Within harmonic transition-state theory on RPBE//rev-vdW-DF2, the elementary step Al(CH3O)(CH3)2* + * → Al(CH3)2* + CH3O* on Al-terminated Al3Ta(110) is found to have a lg(k_fwd/s⁻¹) at 200 °C of 4.7, a lg(k_fwd/s⁻¹) at 300 °C of 6.1, a lg(k_fwd/s⁻¹) at 400 °C of 7.0, a log10 kb (s⁻¹ per site, unit coverages) at 300 °C of 9.6 and a log10 of the reactive sticking coefficient at 300 °C of -4.6.
the Langmuir–Hinshelwood step Ti(C2H5)I3* + H* → TiI3* + C2H6* on the Al-terminated (110) face of γ-TiAl was studied in harmonic transition-state theory on RPBE//rev-vdW-DF2 (remark: a much lower path may exist), where its log10 of the forward rate constant in site⁻¹ s⁻¹ at 200 °C and unit coverages equals -0.2, its log10 of the forward rate constant in site⁻¹ s⁻¹ at 300 °C and unit coverages equals 2.2, its log10 of the forward rate constant in site⁻¹ s⁻¹ at 400 °C and unit coverages equals 3.8 and its log10 kb (s⁻¹ per site, unit coverages) at 300 °C equals -5.0.
the reaction TiCpCl3* + H* → TiCpCl2* + HCl* on Si-terminated C54-TiSi2(111) was studied in harmonic transition-state theory on r2SCAN+rVV10//rev-vdW-DF2 (remark: the same calculation in rev-vdW-DF2 missed its lab check on barriers; only an estimate, as no saddle converged), where its log10 of the forward rate constant in site⁻¹ s⁻¹ at 200 °C and unit coverages equals 2.0, its log10 of the forward rate constant in site⁻¹ s⁻¹ at 300 °C and unit coverages equals 3.8, its log10 of the forward rate constant in site⁻¹ s⁻¹ at 400 °C and unit coverages equals 5.0 and its log10 kb (s⁻¹ per site, unit coverages) at 300 °C equals 10.2.
Within harmonic transition-state theory on r2SCAN+rVV10//rev-vdW-DF2, the reaction MoF4* → MoF3* + F* on Si-terminated Mo5Si3(110) (remark: the same calculation in rev-vdW-DF2 missed its lab check on barriers; the saddle is mainly another motion than the bond's breaking; further bonds break past the saddle) is found to have a lg(k_fwd/s⁻¹) at 200 °C of 11.9, a lg(k_fwd/s⁻¹) at 300 °C of 12.0, a lg(k_fwd/s⁻¹) at 400 °C of 12.0 and a log10 kb (s⁻¹ per site, unit coverages) at 300 °C of 4.0.
Within harmonic transition-state theory on optB88-vdW//rev-vdW-DF2, H2O* + O* → 2 OH* on the Al/Ir-terminated IrAl(110) surface (remark: the same calculation in rev-vdW-DF2 missed its lab check on barriers) is found to have a log10 of the forward rate constant in site⁻¹ s⁻¹ at 200 °C and unit coverages of 8.3, a log10 of the forward rate constant in site⁻¹ s⁻¹ at 300 °C and unit coverages of 8.9, a log10 of the forward rate constant in site⁻¹ s⁻¹ at 400 °C and unit coverages of 9.3 and a log10 kb (s⁻¹ per site, unit coverages) at 300 °C of 8.0.
Within harmonic transition-state theory on RPBE//rev-vdW-DF2, CH3NH2* → CH3NH* + H* on Si-terminated TiSi(210) (b < c < a) is found to have a lg(k_fwd/s⁻¹) at 200 °C of 1.3, a lg(k_fwd/s⁻¹) at 300 °C of 3.3, a lg(k_fwd/s⁻¹) at 400 °C of 4.7, a log10 kb (s⁻¹ per site, unit coverages) at 300 °C of 6.8 and a log10 of the reactive sticking coefficient at 300 °C of -7.0.
Within harmonic transition-state theory on RPBE//rev-vdW-DF2, the reaction MoO2(CH3)I* + H* → MoO2I* + CH4* on Mo(321) (remark: only an estimate, as no saddle converged) is found to have a log10 of the forward rate constant in site⁻¹ s⁻¹ at 200 °C and unit coverages of -1.8, a log10 of the forward rate constant in site⁻¹ s⁻¹ at 300 °C and unit coverages of 0.9, a log10 of the forward rate constant in site⁻¹ s⁻¹ at 400 °C and unit coverages of 2.8 and a log10 kb (s⁻¹ per site, unit coverages) at 300 °C of 3.9.
Within harmonic transition-state theory on optB88-vdW//rev-vdW-DF2, the elementary step HCN* → CH* + N* on N-covered Ru(0001) with 5.9 preadsorbed N atoms per nm² (1.02 nm² cell) (remark: the same calculation in rev-vdW-DF2 missed its lab check on clean surfaces' barriers; the barrier may be too high, as the path starts above the reactants' lowest state) is found to have a lg(k_fwd/s⁻¹) at 200 °C of 0.0, a lg(k_fwd/s⁻¹) at 300 °C of 2.2, a lg(k_fwd/s⁻¹) at 400 °C of 3.8 and a log10 kb (s⁻¹ per site, unit coverages) at 300 °C of -0.1.